Computed values

[r2SCAN+D3(BJ)] SiSe2 (silicon(IV) selenide) [P2_1/c, monoclinic]: closest interatomic contact involving silicon = 2.279 Å